Fr2K2OCl2 (I4/mmm) by r2SCAN+D3(BJ)-ATM => CBM effective mass 0.37 m_0